Task: estimate the ωB97M-V//ωB97X-D3(BJ) result for the ZrHCl + Cl⁺ dissociation channel of isolated ZrHCl2⁺ (remark: not checked against measurements).
Answer: dissociation energy at 0 K 10.67 eV

Q: What does ωB97M-V//ωB97X-D3(BJ) give for the gas-phase dissociation SnH2(NMe2)2⁻ → SnH2(NMe2)⁻ + NMe2 (remark: not checked against measurements; the ion is at best metastable)?
A: The dissociation energy at 0 K is 0.55 eV.

Task: estimate the ωB97M-V//ωB97X-D3(BJ) result for the gas-phase dissociation Sb(OMe)2⁻ → Sb(OMe)⁻ + OCH3 (remark: not checked against measurements).
Answer: dissociation energy at 0 K 2.85 eV

Task: estimate the ωB97M-V//ωB97X-D3(BJ) result for the gas-phase dissociation SnMe3(tBu)⁺ → SnMe2(tBu)⁺ + CH3 (remark: not checked against measurements).
Answer: dissociation energy at 0 K 1.58 eV